Calculated properties

lutetium hafnium nitride (Lu3HfN4) (space group Cmmm) was studied in MS-PBEl, where its volume per atom equals 12.8 Å^3/atom.

Within r2SCAN+D3(BJ), Ge3SSe3Te2 (space group P3m1) is found to have an electronic DOS in a window of about ±0.2 eV centered on the Fermi energy of 0.425 states/eV per atom.

magnesium gallium fluoride (MgGaF5) (space group C2/c) (biaxially strained by -3.6% in the (100) plane, cell otherwise fixed) was studied in DFT (PBEsol), where its CBM effective mass equals 0.56 m0.

titanium niobium oxide (Ti3NbO8) (space group Cmmm) was studied in DFT (LDA), where its volume per atom equals 9.1 Å^3/atom.

In3AlNAs3 (space group P3m1) was studied in DFT (r2SCAN), where its volume per atom equals 23.6 Å^3/atom.

Within hybrid DFT (HSE06), sodium lithium vanadium sulfide (NaLiV2S4) (space group P-3m1) (in the NaLiTa2S4 lattice) is found to have a CBM effective mass of 0.45 m0.

Within DFT (r2SCAN), intermetallic TiW2Mn (space group P4/nmm) (+1.2% (001) biaxial strain) is found to have an electronic DOS in a window of about ±0.2 eV centered on the Fermi energy of 0.527 states/eV per atom, an E(ε) − E(0) of 5.727 meV/atom and a half-trace of the in-plane stress tensor (compression negative) of 5.419 GPa.

Within WC, barium scandium bismuth oxide (Ba2ScBiO6) (space group Fm-3m) is found to have an enthalpy of formation of -2.52 eV/atom.